First-principles data

a-Si3N4 slab terminated by NH2 (4.3 nm⁻²) and NH (4.3 nm⁻²), Mo(CO)6 adsorbed on a full inhibitor layer of hexafluoroacetylacetone (enol) (bound by Hhfac + NH2* → C5HO2F6* + NH3; 1.7 per nm²), 10 Pa gas pressure, 1.16 nm² cell by transition-state theory on rev-vdW-DF2//r2SCAN+rVV10 (remark: not checked against measurements; one patch of a glass that a learned potential made; the slab has a lower form; with estimated vibrations) -> log10 of the equilibrium fractional coverage by the intact molecule, ignoring reactions (250 °C) -9.9
amorphous SiO2 with 4.1×10¹⁴ OH/cm², tricarbonyl(2,3-dimethylbutadiene)ruthenium adsorbed on a full inhibitor layer of bis(dimethylamino)dimethylsilane (bound by SiMe2(NMe2)2 + H* → SiC4H12N* + C2H7N; 2.1 per nm²), 10 Pa gas pressure, 1.45 nm² cell by transition-state theory on r2SCAN+rVV10 (remark: not checked against measurements; one patch of a glass that a learned potential made; the slab has a lower form; with estimated vibrations) -> log10 of the equilibrium fractional coverage by the intact molecule, ignoring reactions (250 °C) -8.3
bare tungsten(110), NH3 adsorbed on a full inhibitor layer of acetic acid (bound by AcOH → C2H3O2* + ½ H2; 7.4 per nm²), 10 Pa gas pressure, 1.48 nm² cell by transition-state theory on rev-vdW-DF2//r2SCAN+rVV10 (remark: r2SCAN+rVV10 missed its lab check on layers' densities and losses) -> log10 of the equilibrium fractional coverage by the intact molecule, ignoring reactions (250 °C) -8.2
bare Ru(0001), Hf(NO3)4 adsorbed on a full inhibitor layer of acetic acid (bound by AcOH → C2H3O2* + ½ H2; 7.6 per nm²), less one molecule per cell,, 1.57 nm² cell, gas at 10 Pa by transition-state theory on optB88-vdW//r2SCAN+rVV10 (remark: not checked against measurements; the adsorbed precursor has a lower state, perhaps behind a barrier; the adsorbed precursor is ionized, so this holds only at about one per cell; with estimated vibrations) -> log10 of the equilibrium fractional coverage by the intact molecule, ignoring reactions (250 °C) -4.9
bare molybdenum(110), MoCl5 adsorbed on a full inhibitor layer of hexanethiol (bound by HexSH → C6H13* + S* + ½ H2; 2.6 per nm²), less one molecule per cell,, 10 Pa gas pressure, 1.54 nm² cell by transition-state theory on rev-vdW-DF2//r2SCAN+rVV10 (remark: not checked against measurements; its electronic state is in doubt; with estimated vibrations) -> log10 of the equilibrium fractional coverage by the intact molecule, ignoring reactions (400 °C) 0.0
bare TiN(100) surface, H2O adsorbed on a full inhibitor layer of aniline (bound by aniline → C6H6N* + ½ H2; 4.5 per nm²), 10 Pa gas pressure, 1.78 nm² cell by transition-state theory on rev-vdW-DF2//r2SCAN+rVV10 (remark: r2SCAN+rVV10 missed its lab check on layers' densities and losses) -> log10 of the equilibrium fractional coverage by the intact molecule, ignoring reactions (250 °C) -2.2
amorphous Al2O3 with 7.2×10¹⁴ OH/cm², tricarbonyl(cycloheptatriene)molybdenum adsorbed on a full inhibitor layer of (dimethylamino)trimethylsilane (bound by SiMe3(NMe2) + H* → SiC3H9* + C2H7N; 2.7 per nm²), less one molecule per cell,, 10 Pa gas pressure, 1.11 nm² cell by transition-state theory on ωB97M-V//r2SCAN+rVV10 (remark: not checked against measurements; one patch of a glass that a learned potential made; the slab has a lower form; with estimated vibrations) -> log10 of the equilibrium fractional coverage by the intact molecule, ignoring reactions (250 °C) -5.6
bare copper(111), tricarbonyl(trimethylenemethane)ruthenium adsorbed on a full inhibitor layer of methanesulfonic acid (bound by MeSO3H → CH3SO3* + ½ H2; 5.4 per nm²), less one molecule per cell,, 10 Pa gas pressure, 1.48 nm² cell by transition-state theory on optB88-vdW//r2SCAN+rVV10 (remark: not checked against measurements; the reference layer relaxed to a lower form; with estimated vibrations) -> log10 of the equilibrium fractional coverage by the intact molecule, ignoring reactions (250 °C) -7.3
amorphous HfO2 with 6.7×10¹⁴ OH/cm², tetrakis(dimethylamido)hafnium adsorbed on a full inhibitor layer of ethanol (bound by EtOH + OH* → C2H5O* + H2O; 5.9 per nm²), 10 Pa gas pressure, 1.19 nm² cell by transition-state theory on optB88-vdW//r2SCAN+rVV10 (remark: not checked against measurements; one patch of a glass that a learned potential made; with estimated vibrations) -> log10 of the equilibrium fractional coverage by the intact molecule, ignoring reactions (250 °C) -5.6
amorphous WO3 with 4.1 OH per nm² (a model of tungsten's native oxide), tetrakis(dimethylamido)hafnium adsorbed on a full inhibitor layer of acetic acid (bound by AcOH + OH* → C2H3O2* + H2O; 3.4 per nm²), 1.46 nm² cell, gas at 10 Pa by transition-state theory on r2SCAN+rVV10 (remark: not checked against measurements; may be too low, as electrons probably enter the slab's coarsely sampled conduction band; one patch of a glass that a learned potential made; with estimated vibrations) -> log10 of the equilibrium fractional coverage by the intact molecule, ignoring reactions (250 °C) -5.3
hydroxylated monoclinic ZrO2(-111), with 4.5 bridging OH per nm², bis(cyclopentadienyl)dimethylhafnium adsorbed, 1.33 nm² cell, gas at 10 Pa by transition-state theory on r2SCAN+rVV10 (remark: not checked against measurements; includes a rearrangement of the surface) -> log10 of the equilibrium fractional coverage by the intact molecule, ignoring reactions (250 °C) -4.7
amorphous TiO2 with 4.1×10¹⁴ OH/cm², tetrakis(dimethylamido)titanium adsorbed on a full inhibitor layer of bis(dimethylamino)dimethylsilane (bound by SiMe2(NMe2)2 + H* → SiC4H12N* + C2H7N; 2.0 per nm²), 10 Pa gas pressure, 1.46 nm² cell by transition-state theory on optB88-vdW//r2SCAN+rVV10 (remark: not checked against measurements; one patch of a glass that a learned potential made; with estimated vibrations) -> log10 of the equilibrium fractional coverage by the intact molecule, ignoring reactions (250 °C) -4.6
bare cobalt(0001), MoO2Cl2 adsorbed, 10 Pa gas pressure, 0.84 nm² cell by transition-state theory on optB88-vdW//r2SCAN+rVV10 (remark: not checked against measurements) -> log10 of the equilibrium fractional coverage by the intact molecule, ignoring reactions (250 °C) 0.0
(110) face of silicon in which every outermost atom carries one hydrogen atom, Si2H6 adsorbed, 10 Pa gas pressure, 1.25 nm² cell by transition-state theory on HSE06-D3(BJ)//r2SCAN+rVV10 (remark: not checked against measurements) -> log10 of the equilibrium fractional coverage by the intact molecule, ignoring reactions (250 °C) -8.1